| formula | space group | system | functional | remark | result | measured |
|---|---|---|---|---|---|---|
| L12 MnPd3 | - | - | HISS | - | density of states within about 0.4 eV of the Fermi level 0.452 states/eV per atom; spin polarisation near the Fermi level -58.37 %; largest spin moment on one atom 4.529 μB | MnPd3 (long-period Cu3Au-type superlattice, I4/mmm): ordered moment = 4.1 μB (powder, for Mn, neutron diffraction) |
| TiTa2Mo6 | P-31m | Cr substituting for Mo, 1 in 18 | r2SCAN+rVV10 | - | density of states within about 0.4 eV of the Fermi level 0.670 states/eV per atom | - |
| In3Al2P5 | C2/m | Si substituting for Al, 1 in 6 | DFT (LDA) | doubtful: the cells may differ in a second way, such as a distortion that only some of them made, so their differences needn't come from the stated change | density of states within about 0.4 eV of the Fermi level 0.315 states/eV per atom | - |
| AlB2-type VB2 | P6/mmm | neutral C interstitial, 24-atom cell | rSCAN | - | density of states within about 0.4 eV of the Fermi level 0.344 states/eV per atom | - |
| trigonal Y6RuGa2 | P31m | neutral Ru-on-Ga antisite defect, 27-atom cell | DFT (r2SCAN) | doubtful: the average over energy may be far from the value at the Fermi level itself, and can even change the other way | density of states within about 0.4 eV of the Fermi level 0.913 states/eV per atom | - |
| orthorhombic ZrTiTa2N4 | Pmm2 | neutral Ta-on-Ti antisite defect, 32-atom cell | hybrid DFT (HSE06) | - | density of states within about 0.4 eV of the Fermi level 0.270 states/eV per atom | - |
| tetragonal Mg2Au9Ag | P4/mmm | - | DFT-PBEsol | - | density of states within about 0.4 eV of the Fermi level 0.304 states/eV per atom | - |
| tetragonal Ti4CoAg | P4/mmm | - | DFT-PBEsol | - | density of states within about 0.4 eV of the Fermi level 0.761 states/eV per atom; spin polarisation near the Fermi level 0.84 %; largest spin moment on one atom 0.460 μB | - |